Relaxed structures from a DFT study of these cases:
- an O vacancy with added 2 H near the interface of orthorhombic Hf0.5Zr0.5O2(100) on amorphous SiO2
- an O vacancy near the interface of orthorhombic Hf0.5Zr0.5O2(100) on amorphous SiO2

They can include metastable forms and reference structures, such as a clean host or a free molecule. Learned potentials proposed many of the starting structures, and made any amorphous part.

A periodic cell (H2Hf25O173Si37Zr25, charge +4), relaxed in r2SCAN:
262
Lattice="11.3069 0 0 0.0483 11.343 0 0 0 25.8547" pbc="T T T"
O 11.131 10.278 0.005
O 2.842 5.997 0.079
O 6.676 1.08 0.195
O 0.313 6.761 0.245
O 4.928 7.657 0.189
O 7.24 8.84 0.228
O 9.258 1.898 0.31
O 2.399 10.893 0.325
O 4.812 4.079 0.407
Zr 2.401 1.821 0.899
Zr 9.09 4.112 0.907
Hf 1.071 4.959 0.856
Hf 3.511 9.254 0.926
Zr 11.25 8.587 1.109
Zr 4.604 5.838 1.208
Zr 6.784 10.677 1.233
Hf 8.197 7.381 1.329
Hf 10.435 0.599 1.394
Hf 5.878 2.766 1.359
O 8.758 10.732 1.728
O 4.216 1.581 1.776
O 10.897 3.702 1.811
O 6.557 6.178 1.826
O 1.827 8.43 1.815
O 0.894 1.086 2.444
O 7.665 3.316 2.437
O 2.01 3.391 2.433
O 5.284 10.082 2.379
O 9.869 7.924 2.499
O 3.174 5.579 2.591
O 8.867 5.604 2.558
O 4.127 7.918 2.638
O 11.015 10.216 2.654
O 6.45 1.019 2.77
O 0.67 6.148 2.906
O 7.449 8.657 2.948
O 5.267 4.012 3.022
O 2.967 10.736 3.025
O 9.763 1.608 3.107
Zr 2.369 7.323 3.525
Zr 4.547 0.489 3.57
Zr 0.229 2.85 3.559
Zr 7.035 5.106 3.592
Zr 9.223 9.704 3.639
Hf 3.401 4.074 3.941
Hf 10.268 6.314 3.946
Hf 5.612 8.59 3.909
Hf 1.218 10.889 3.934
Hf 7.926 1.813 3.991
O 3.487 1.989 4.468
O 10.309 4.261 4.5
O 5.796 6.519 4.462
O 1.235 8.8 4.476
O 8.074 11.097 4.516
O 0.497 1.286 5.036
O 9.558 8.104 5.02
O 5.047 10.334 5.01
O 7.277 3.567 5.067
O 2.745 5.813 5.062
O 1.648 3.562 5.194
O 8.428 5.854 5.21
O 3.966 8.075 5.326
O 10.68 10.4 5.252
O 6.198 1.3 5.407
O 4.669 4.253 5.735
O 0.15 6.543 5.692
O 6.955 8.815 5.661
O 2.457 11.083 5.723
O 9.158 2.036 5.76
Zr 2.302 1.804 6.213
Zr 9.089 4.1 6.232
Zr 4.594 6.299 6.202
Zr 0.042 8.659 6.189
Zr 6.858 10.855 6.242
Hf 1.337 5.15 6.532
Hf 8.132 7.455 6.539
Hf 10.363 0.649 6.561
Hf 3.642 9.681 6.582
Hf 5.88 2.885 6.654
O 10.935 3.993 7.137
O 1.893 8.544 7.091
O 4.109 1.837 7.209
O 6.405 6.324 7.166
O 8.672 10.877 7.173
O 0.805 1.184 7.633
O 3.104 5.691 7.644
O 9.881 8.007 7.63
O 5.378 10.266 7.63
O 7.622 3.488 7.741
O 8.797 5.738 7.841
O 1.99 3.426 7.872
O 11.046 10.263 7.85
O 6.454 1.266 8.115
O 4.187 8.088 8.098
O 0.727 6.273 8.321
O 9.76 1.786 8.433
O 7.512 8.614 8.357
O 3.02 10.885 8.359
O 5.261 4.081 8.511
Zr 2.345 7.467 8.773
Zr 4.64 0.658 8.901
Zr 0.137 2.944 8.864
Zr 6.986 5.284 8.871
Zr 9.225 9.802 8.876
Hf 3.384 4.123 9.144
Hf 10.19 6.522 9.148
Hf 1.181 10.97 9.144
Hf 5.737 8.78 9.298
Hf 7.96 1.928 9.356
O 1.285 8.915 9.683
O 10.398 4.478 9.813
O 5.692 6.645 9.82
O 8.207 11.264 9.898
O 3.647 2.128 10.02
O 0.639 1.364 10.216
O 5.32 10.582 10.203
O 2.913 5.896 10.277
O 9.667 8.222 10.254
O 7.377 3.776 10.413
O 8.445 6.061 10.424
O 1.637 3.688 10.481
O 10.724 10.548 10.452
O 6.443 1.488 10.977
O 0.163 6.639 11.032
O 7.109 8.932 11.01
O 9.32 2.302 11.126
O 2.397 11.098 11.096
O 4.265 8.445 11.155
Zr 9.182 4.357 11.442
Zr 0.13 8.803 11.447
Zr 2.224 1.786 11.484
Zr 4.565 6.537 11.498
O 4.704 4.274 11.554
Zr 6.921 10.867 11.649
Hf 1.341 5.264 11.702
Hf 10.225 0.615 11.848
Hf 8.291 7.569 11.924
Hf 6.284 3.085 12.11
H 3.929 3.925 12.137
O 6.428 6.314 12.318
O 1.84 8.559 12.289
Hf 3.309 9.819 12.38
O 8.507 0.03 12.597
O 10.99 4.21 12.578
O 0.522 1.815 12.778
O 2.803 3.374 12.875
O 2.739 6.143 12.891
O 9.914 8.341 12.892
O 8.93 5.838 13.008
O 11.071 10.475 13.069
O 5.312 10.777 13.101
O 7.845 3.691 13.282
O 3.118 0.676 13.387
O 5.337 2.053 13.472
Si 0.058 3.087 13.715
O 7.291 8.186 13.678
Si 6.339 6.942 13.863
Si 4.728 0.671 14.017
O 4.72 7.159 13.967
H 2.447 0.566 14.084
Si 10.423 9.362 14.094
Si 8.216 5.007 14.237
Si 3.315 6.416 14.416
O 2.92 9.674 14.352
Si 2.684 3.648 14.51
O 1.103 3.967 14.582
O 10.341 2.355 14.698
O 6.855 5.728 14.792
O 0.394 8.662 14.776
O 3.562 4.923 14.97
O 9.258 9.647 15.155
Si 1.917 8.856 15.315
O 2.489 7.32 15.414
O 2.921 2.382 15.45
O 9.198 4.894 15.48
O 4.723 0.645 15.624
O 0.251 0.257 15.906
Si 10.759 1.656 16.14
O 9.554 7.375 16.417
Si 4.096 1.916 16.487
O 5.082 3.192 16.573
Si 9.212 8.955 16.656
O 1.757 9.579 16.75
O 9.354 1.332 16.825
Si 9.577 5.811 16.811
O 0.359 2.679 17.009
Si 0.507 10.534 17.162
O 10.978 5.18 17.281
O 7.505 3.095 17.39
O 7.772 9.13 17.401
O 10.451 9.675 17.416
Si 6.042 3.605 17.823
O 3.552 1.53 17.946
Si 8.651 2.167 18.025
O 8.598 5.547 18.029
Si 11.151 3.78 18.104
O 6.079 5.184 18.189
O 0.766 0.096 18.458
O 9.788 3.112 18.701
Si 7.074 8.886 18.889
O 7.972 1.075 18.969
Si 7.362 5.806 19.015
O 5.528 2.751 19.087
O 5.457 8.972 19.137
O 0.852 4.124 19.303
O 7.399 7.372 19.305
Si 4.215 1.869 19.418
O 1.248 6.8 19.594
O 0.671 9.363 19.896
O 7.756 9.94 19.889
Si 0.331 10.927 19.93
O 10.069 11.142 20.029
Si 8.45 0.006 20.081
O 4.656 0.497 20.111
Si 1.205 5.338 20.309
O 7.517 5.016 20.407
O 3.101 8.564 20.38
O 3.29 2.652 20.494
Si 1.539 8.149 20.463
Si 4.698 8.7 20.573
O 2.675 5.125 20.926
O 0.987 0.41 21.102
O 5.115 4.353 21.224
O 5.265 7.37 21.314
O 8.097 0.662 21.482
Si 3.599 3.936 21.468
O 0.184 5.422 21.576
O 5.05 9.867 21.647
Si 4.672 0.093 21.689
Si 6.636 4.558 21.686
O 0.966 7.895 21.967
O 7.256 3.163 22.195
O 3.256 0.334 22.378
Si 1.691 0.621 22.522
O 5.734 0.999 22.507
Si 7.24 1.577 22.452
Si 0.411 6.561 22.718
O 6.559 5.704 22.841
Si 5.516 6.952 22.856
O 1.424 2.11 23.111
O 3.392 3.713 23.067
O 4.119 6.637 23.613
O 10.37 6.699 23.603
O 1.173 10.911 23.636
O 6.2 8.168 23.716
O 8.04 1.373 23.847
O 1.594 6.199 23.757
Si 2.512 2.836 24.095
Si 2.812 6.908 24.555
O 3.304 1.721 24.953
O 2.651 8.442 25.077
Si 10.161 6.417 25.191
Si 5.876 8.667 25.19
Si 1.087 11.098 25.212
Si 7.875 1.91 25.311
O 1.845 3.558 25.456
O 10.653 4.767 25.481
O 5.195 10.093 25.579
O 7.382 3.413 25.666
O 0.555 1.221 25.765
O 8.613 5.881 25.779
O 9.653 7.966 25.787

A periodic cell (H2Hf25O173Si37Zr25, charge +4), relaxed in r2SCAN:
262
Lattice="11.3069 0 0 0.0483 11.343 0 0 0 25.8547" pbc="T T T"
O 11.171 10.288 0.013
O 2.869 6.009 0.09
O 6.707 1.099 0.176
O 4.963 7.667 0.204
O 7.272 8.854 0.233
O 9.289 1.915 0.311
O 0.341 6.777 0.256
O 2.437 10.909 0.338
O 4.838 4.092 0.401
Hf 1.098 4.967 0.845
Zr 2.437 1.838 0.897
Zr 9.118 4.136 0.915
Hf 3.554 9.274 0.943
Zr 11.285 8.603 1.125
Zr 4.637 5.845 1.215
Zr 6.818 10.7 1.226
Hf 8.229 7.406 1.346
Hf 10.469 0.615 1.396
Hf 5.913 2.786 1.356
O 8.791 10.746 1.73
O 4.252 1.6 1.773
O 10.926 3.725 1.812
O 6.587 6.197 1.836
O 1.865 8.45 1.822
O 0.931 1.109 2.445
O 7.698 3.342 2.439
O 2.043 3.421 2.413
O 5.325 10.109 2.386
O 9.904 7.947 2.514
O 3.216 5.609 2.609
O 8.9 5.629 2.566
O 6.495 1.04 2.747
O 4.162 7.95 2.658
O 11.051 10.239 2.663
O 0.706 6.175 2.919
O 5.298 4.035 3.013
O 7.483 8.671 2.965
O 3.008 10.76 3.041
O 9.8 1.628 3.104
Zr 2.401 7.349 3.535
Zr 4.596 0.519 3.578
Zr 0.27 2.869 3.555
Zr 7.066 5.134 3.597
Zr 9.257 9.729 3.652
Hf 3.43 4.096 3.942
Hf 5.646 8.618 3.929
Hf 1.258 10.913 3.943
Hf 7.962 1.834 3.982
Hf 10.304 6.341 3.955
O 3.506 2.01 4.46
O 10.335 4.279 4.492
O 5.834 6.547 4.483
O 1.272 8.822 4.489
O 8.105 11.124 4.525
O 0.529 1.31 5.041
O 9.593 8.129 5.029
O 5.074 10.362 5.028
O 7.31 3.588 5.069
O 2.779 5.843 5.081
O 1.678 3.592 5.184
O 8.455 5.88 5.211
O 6.199 1.324 5.346
O 10.715 10.418 5.257
O 4.003 8.102 5.351
O 4.695 4.276 5.708
O 0.181 6.559 5.709
O 6.986 8.854 5.679
O 2.484 11.101 5.739
O 9.181 2.051 5.755
Zr 2.332 1.831 6.22
Zr 9.14 4.118 6.215
Zr 4.612 6.327 6.212
Zr 0.086 8.682 6.204
Zr 6.871 10.908 6.252
Hf 1.384 5.169 6.549
Hf 8.162 7.491 6.539
Hf 10.391 0.663 6.567
Hf 5.903 2.906 6.618
Hf 3.669 9.716 6.61
O 10.976 4.017 7.122
O 1.937 8.57 7.119
O 4.156 1.821 7.191
O 6.427 6.368 7.196
O 8.698 10.88 7.177
O 0.839 1.187 7.636
O 9.906 8.028 7.626
O 7.663 3.503 7.75
O 3.146 5.712 7.678
O 5.414 10.278 7.66
O 8.834 5.752 7.809
O 2.023 3.429 7.854
O 11.072 10.276 7.852
O 6.528 1.244 8.016
O 4.252 8.064 8.123
O 0.781 6.294 8.338
O 9.784 1.806 8.407
O 5.299 4.093 8.396
O 7.534 8.632 8.391
O 3.056 10.881 8.392
Zr 0.197 2.936 8.838
Zr 7.027 5.283 8.819
Zr 2.399 7.502 8.82
Zr 4.709 0.698 8.912
Zr 9.241 9.826 8.871
Hf 10.245 6.518 9.111
Hf 3.445 4.15 9.169
Hf 1.214 10.965 9.167
Hf 7.969 1.982 9.316
Hf 5.742 8.797 9.342
O 10.375 4.46 9.734
O 1.252 8.897 9.703
O 8.231 0.021 9.934
O 3.54 2.063 9.962
O 5.918 6.679 9.981
O 0.612 1.363 10.217
O 9.682 8.198 10.213
O 5.242 10.562 10.235
O 2.877 5.978 10.319
O 8.481 6.054 10.362
O 10.716 10.508 10.431
O 1.613 3.721 10.48
O 7.367 3.828 10.499
O 6.259 1.575 10.729
O 4.59 4.287 10.938
O 7.204 9.12 11.02
O 9.311 2.337 11.086
O 0.12 6.562 11.102
O 4.221 8.331 11.094
O 2.343 11.075 11.125
Zr 9.259 4.34 11.374
Zr 2.196 1.81 11.497
Zr 4.635 6.376 11.502
Zr 0.089 8.755 11.457
Zr 6.862 11.059 11.597
Hf 8.223 7.559 11.729
Hf 10.147 0.598 11.768
Hf 1.45 5.27 11.76
Hf 5.942 3.276 11.924
O 1.798 8.504 12.261
Hf 3.307 9.746 12.313
O 8.405 0.224 12.629
O 10.974 4.211 12.601
O 0.412 1.753 12.761
O 6.441 7.354 12.789
O 2.675 3.378 12.905
O 8.71 5.79 12.889
O 9.689 8.307 12.883
O 5.604 5.074 13.022
O 2.877 6.165 12.978
O 10.898 10.428 13.009
O 5.311 10.697 13.075
O 5.43 1.958 13.311
O 3.148 0.665 13.355
O 7.995 3.594 13.598
Si 11.284 3.027 13.697
Si 4.763 0.639 13.945
Si 6.018 6.342 13.987
H 2.498 0.55 14.07
H 8.21 2.784 14.095
Si 10.259 9.344 14.053
Si 8.397 5.088 14.319
O 2.852 9.605 14.282
Si 2.563 3.565 14.544
Si 3.229 6.35 14.6
O 10.203 2.353 14.688
O 0.978 3.815 14.671
O 4.722 6.981 14.669
O 0.258 8.684 14.706
O 7.144 5.849 15.006
O 9.092 9.6 15.126
O 3.305 4.846 15.153
Si 1.797 8.841 15.239
O 2.895 2.276 15.434
O 9.529 5.072 15.419
O 2.239 7.282 15.411
O 4.792 0.648 15.554
O 0.23 0.347 15.881
Si 10.698 1.711 16.146
Si 4.11 1.871 16.441
O 5.068 3.174 16.522
O 9.63 7.471 16.54
Si 9.165 9.025 16.68
O 1.668 9.608 16.658
O 9.317 1.347 16.858
Si 9.67 5.901 16.864
O 0.273 2.737 17.033
Si 0.483 10.608 17.118
O 7.485 3.094 17.361
O 7.722 9.179 17.406
O 10.38 9.832 17.368
O 11.002 5.256 17.47
Si 6.012 3.604 17.778
O 3.599 1.469 17.911
O 8.521 5.54 17.892
Si 8.613 2.18 18.059
O 6.031 5.184 18.136
Si 11.116 3.795 18.189
O 0.795 0.111 18.44
O 9.731 3.139 18.751
Si 7.329 5.806 18.937
Si 7.052 8.898 18.898
O 7.937 1.085 19.002
O 5.524 2.752 19.048
O 7.383 7.368 19.247
O 5.444 8.993 19.166
Si 4.231 1.846 19.388
O 0.833 4.07 19.391
O 1.253 6.78 19.611
O 0.657 9.349 19.844
O 7.776 9.925 19.899
Si 0.342 10.921 19.902
O 10.081 11.167 19.983
Si 8.459 0 20.086
O 4.696 0.497 20.11
O 7.509 5.014 20.327
Si 1.215 5.325 20.343
O 3.088 8.579 20.393
O 3.298 2.64 20.452
Si 1.527 8.15 20.453
Si 4.684 8.713 20.598
O 2.697 5.116 20.925
O 0.999 0.367 21.1
O 5.132 4.328 21.197
O 5.259 7.381 21.325
Si 3.616 3.913 21.442
O 8.133 0.629 21.506
Si 6.657 4.554 21.629
O 0.207 5.431 21.617
Si 4.695 0.11 21.693
O 5.042 9.877 21.674
O 0.945 7.926 21.957
O 7.301 3.162 22.121
O 3.276 0.379 22.364
Si 7.276 1.586 22.438
Si 1.704 0.618 22.516
O 5.767 1.013 22.503
Si 0.427 6.593 22.734
O 6.59 5.699 22.788
Si 5.543 6.944 22.858
O 3.409 3.687 23.04
O 1.421 2.107 23.1
O 4.16 6.62 23.636
O 10.389 6.731 23.62
O 1.216 10.909 23.644
O 6.236 8.152 23.725
O 8.077 1.426 23.836
O 1.625 6.246 23.759
Si 2.519 2.832 24.079
Si 2.852 6.925 24.569
O 3.314 1.722 24.941
O 2.701 8.46 25.086
Si 10.186 6.44 25.206
Si 5.909 8.669 25.195
Si 1.127 11.107 25.22
Si 7.909 1.936 25.308
O 1.866 3.572 25.436
O 10.677 4.787 25.479
O 5.229 10.1 25.576
O 7.414 3.437 25.67
O 0.589 1.231 25.766
O 8.639 5.905 25.791
O 9.684 7.989 25.806

A periodic cell (H2Hf25O173Si37Zr25, charge +4), relaxed in r2SCAN:
262
Lattice="11.3069 0 0 0.0483 11.343 0 0 0 25.8547" pbc="T T T"
O 11.131 10.279 0.012
O 2.849 5.998 0.066
O 6.677 1.083 0.193
O 0.323 6.766 0.237
O 4.936 7.655 0.178
O 7.247 8.842 0.222
O 9.259 1.896 0.288
O 2.404 10.894 0.318
O 4.815 4.08 0.399
Zr 2.404 1.825 0.894
Zr 9.093 4.114 0.9
Hf 1.079 4.965 0.853
Hf 3.518 9.253 0.912
Zr 11.254 8.587 1.112
Zr 4.61 5.839 1.202
Zr 6.787 10.678 1.227
Hf 8.201 7.384 1.326
Hf 10.433 0.606 1.391
Hf 5.881 2.771 1.356
O 8.758 10.739 1.726
O 4.219 1.587 1.772
O 10.901 3.704 1.803
O 6.562 6.181 1.818
O 1.835 8.436 1.806
O 0.896 1.091 2.438
O 7.669 3.322 2.431
O 2.014 3.396 2.427
O 5.287 10.09 2.374
O 9.87 7.93 2.498
O 3.172 5.585 2.579
O 8.872 5.609 2.554
O 4.136 7.923 2.627
O 11.016 10.222 2.653
O 6.451 1.026 2.77
O 0.674 6.16 2.899
O 7.452 8.664 2.943
O 5.27 4.025 3.013
O 2.97 10.744 3.02
O 9.764 1.617 3.099
Zr 2.378 7.332 3.52
Zr 4.547 0.494 3.566
Zr 0.234 2.856 3.553
Zr 7.04 5.115 3.589
Zr 9.227 9.711 3.638
Hf 3.406 4.084 3.936
Hf 10.274 6.322 3.943
Hf 5.616 8.598 3.904
Hf 1.221 10.897 3.929
Hf 7.928 1.822 3.988
O 3.499 2.001 4.465
O 10.32 4.27 4.495
O 5.802 6.531 4.453
O 1.24 8.806 4.471
O 8.082 11.106 4.516
O 0.501 1.293 5.028
O 9.564 8.113 5.018
O 5.055 10.345 5.014
O 7.284 3.576 5.059
O 2.75 5.821 5.052
O 1.654 3.569 5.187
O 8.437 5.862 5.206
O 3.965 8.085 5.311
O 10.687 10.407 5.25
O 6.208 1.309 5.413
O 4.678 4.268 5.726
O 0.157 6.553 5.688
O 6.959 8.825 5.66
O 2.466 11.092 5.707
O 9.166 2.046 5.752
Zr 2.306 1.812 6.205
Zr 9.101 4.11 6.229
Zr 4.6 6.314 6.198
Zr 0.052 8.668 6.188
Zr 6.87 10.864 6.242
Hf 1.342 5.157 6.527
Hf 8.141 7.465 6.537
Hf 10.363 0.658 6.558
Hf 3.652 9.694 6.576
Hf 5.886 2.902 6.651
O 10.941 4.006 7.138
O 6.421 6.326 7.147
O 1.904 8.564 7.098
O 4.11 1.868 7.214
O 8.677 10.888 7.175
O 0.807 1.192 7.623
O 3.11 5.696 7.629
O 9.889 8.016 7.628
O 7.632 3.499 7.731
O 5.395 10.28 7.652
O 8.817 5.751 7.84
O 11.045 10.261 7.848
O 1.987 3.433 7.859
O 6.45 1.284 8.12
O 4.212 8.087 8.065
O 0.745 6.293 8.316
O 3.03 10.905 8.319
O 9.765 1.803 8.424
O 7.52 8.619 8.358
O 5.275 4.102 8.504
Zr 2.374 7.467 8.769
Zr 4.639 0.674 8.9
Zr 0.15 2.951 8.872
Zr 7.001 5.301 8.859
Zr 9.234 9.803 8.883
Hf 3.392 4.109 9.127
Hf 10.213 6.545 9.147
Hf 1.188 10.982 9.123
Hf 7.969 1.944 9.349
Hf 5.735 8.81 9.295
O 1.324 8.907 9.708
O 10.442 4.518 9.822
O 5.713 6.671 9.798
O 8.215 11.276 9.886
O 3.664 2.146 10.015
O 0.631 1.364 10.208
O 2.944 5.879 10.258
O 9.706 8.233 10.262
O 5.253 10.602 10.266
O 7.393 3.797 10.396
O 8.461 6.086 10.413
O 1.651 3.686 10.465
O 10.748 10.536 10.458
O 6.456 1.503 10.981
O 7.114 8.961 10.994
O 2.375 11.078 10.955
O 9.33 2.328 11.102
O 0.251 6.692 11.063
O 4.22 8.452 11.068
Zr 9.195 4.384 11.426
Zr 2.256 1.769 11.511
Zr 4.582 6.557 11.463
Zr 0.217 8.833 11.474
O 4.743 4.304 11.58
Hf 1.367 5.244 11.7
Zr 6.955 10.893 11.661
Hf 10.262 0.647 11.817
Hf 8.318 7.606 11.902
Hf 6.316 3.106 12.111
H 3.953 3.955 12.145
Hf 3.416 9.985 12.242
O 6.437 6.369 12.301
O 1.918 8.776 12.448
O 8.539 0.065 12.583
O 10.984 4.237 12.567
O 0.525 1.861 12.744
O 2.804 3.44 12.854
O 2.753 6.209 12.857
O 9.937 8.396 12.872
O 3.295 0.702 13.037
O 8.951 5.889 12.986
O 11.073 10.542 13.085
O 5.408 10.747 13.145
O 7.887 3.734 13.254
O 5.467 2.101 13.546
Si 0.061 3.112 13.701
O 7.32 8.224 13.665
Si 6.357 6.988 13.846
Si 4.71 0.73 13.881
O 4.738 7.214 13.979
Si 10.398 9.431 14.077
Si 8.24 5.051 14.208
Si 3.331 6.456 14.379
Si 2.674 3.691 14.49
O 2.967 9.784 14.533
O 1.094 4.027 14.553
O 10.362 2.362 14.687
O 6.878 5.767 14.767
O 0.368 8.714 14.772
O 3.557 4.969 14.951
O 9.237 9.679 15.149
H 3.416 10.395 15.151
O 2.881 2.422 15.416
O 9.225 4.916 15.446
O 2.477 7.359 15.367
Si 1.842 8.851 15.375
O 4.547 0.576 15.503
O 0.236 0.25 15.926
Si 10.767 1.667 16.129
Si 4.035 1.874 16.42
O 9.54 7.392 16.404
O 5.091 3.094 16.513
Si 9.171 8.967 16.637
O 9.362 1.34 16.814
Si 9.565 5.823 16.789
O 1.702 9.567 16.807
O 0.358 2.701 16.997
Si 0.444 10.55 17.194
O 10.961 5.204 17.29
O 7.498 3.062 17.387
O 7.719 9.132 17.357
O 10.393 9.685 17.431
Si 6.017 3.543 17.777
O 3.514 1.488 17.893
Si 8.659 2.156 18.023
O 8.55 5.534 17.968
Si 11.143 3.794 18.097
O 6.033 5.128 18.13
O 0.694 0.123 18.48
O 9.784 3.119 18.695
Si 7.033 8.874 18.849
Si 7.308 5.776 18.949
O 8.006 1.05 18.969
O 5.492 2.701 19.042
O 5.422 8.992 19.122
O 7.322 7.345 19.224
O 0.847 4.135 19.293
Si 4.166 1.839 19.373
O 1.259 6.809 19.589
O 0.687 9.37 19.873
O 7.75 9.9 19.851
Si 0.307 10.923 19.957
O 4.588 0.472 20.087
O 10.047 11.089 20.115
Si 8.478 11.31 20.088
Si 1.207 5.345 20.301
O 7.485 5.009 20.35
O 3.099 8.578 20.404
O 3.257 2.645 20.45
Si 1.539 8.156 20.464
Si 4.696 8.716 20.576
O 2.677 5.121 20.913
O 0.976 0.415 21.109
O 5.107 4.316 21.191
O 5.272 7.384 21.303
Si 3.588 3.915 21.439
O 8.016 0.606 21.479
Si 6.627 4.546 21.642
O 0.185 5.431 21.567
O 5.067 9.884 21.645
Si 4.645 0.102 21.674
O 0.946 7.909 21.959
O 7.275 3.16 22.142
O 3.235 0.315 22.383
Si 7.207 1.58 22.431
Si 1.675 0.617 22.532
O 5.681 1.055 22.474
Si 0.408 6.568 22.712
O 6.553 5.691 22.8
Si 5.522 6.948 22.841
O 3.386 3.695 23.04
O 1.413 2.107 23.117
O 4.125 6.634 23.598
O 10.37 6.701 23.6
O 1.154 10.905 23.639
O 1.6 6.208 23.741
O 6.215 8.153 23.71
O 8.004 1.382 23.829
Si 2.512 2.835 24.088
Si 2.821 6.909 24.543
O 3.306 1.723 24.947
O 2.663 8.444 25.063
Si 10.167 6.419 25.189
Si 5.886 8.663 25.181
Si 1.084 11.098 25.216
Si 7.87 1.914 25.299
O 1.85 3.563 25.449
O 10.659 4.772 25.478
O 5.203 10.09 25.566
O 7.383 3.417 25.66
O 0.557 1.224 25.763
O 8.617 5.883 25.774
O 9.659 7.967 25.786
